Simulation summary

| formula | space group | case | method | remark | surface energy σ [J m⁻²] |
|---|---|---|---|---|---|
| (110) monoclinic AuAg6Zn2 surface | C2/m | 11.4 Å film | vdW-DF2 | doubtful: it includes the strain energy of another functional's geometry | 0.55 |
| (11-20) trigonal Ca2MgIn6 surface | P-3m1 | 9.6 Å film | HSE06 | doubtful: it includes the strain energy of another functional's geometry | 0.66 |
| (100) monoclinic In2SeS surface | P2/m | 18.5 Å film | PBEsol | - | 0.69 |
| IrPTe | Pmn21 | (100) surface, 9.6 Å film | PBEsol | - | 1.49 |
| AuCu3-type YSn3 | Pm-3m | (111) surface, 8.0 Å film | r²SCAN | - | 0.42 |
| (010) orthorhombic TaNbMnB4 surface | Imm2 | 8.0 Å film | r²SCAN | doubtful | 3.54 |
| RaCd2P2 | I4/mmm | (100) surface, 8.5 Å film | r²SCAN | - | 0.77 |
| (100) orthorhombic SrMg2O3 surface | Immm | 10.0 Å film | HISS+SOC | doubtful: it includes the strain energy of another functional's geometry | 1.48 |